formula & system & functional & remark & chemical shift of the O K absorption edge onset vs. the same atom with the defect absent [eV] & defect-induced shift of the same atom's O K-edge absorption centroid [eV] \\
\hline
InGaZnO4 in a low-density amorphous state at 5.24 g/cm³ & O atom (neighbours Zn at 1.90 Å (which has 4 O), In at 2.08 Å (4 O), Zn at 2.16 Å (4 O), In at 2.23 Å (5 O); 3.98 Å from the defect) at an O vacancy (charge +2; the missing O was bonded to 3 In and 1 Zn; nearest metals In at 2.4 Å, In at 2.6 Å, Zn at 2.8 Å, In at 3.2 Å and Zn at 3.3 Å) & LAK with a full core hole on r²SCAN geometries & such values missed their lab check; a learned potential made the glass; includes a lasting rearrangement of the glass & 0.30 & -0.20 \\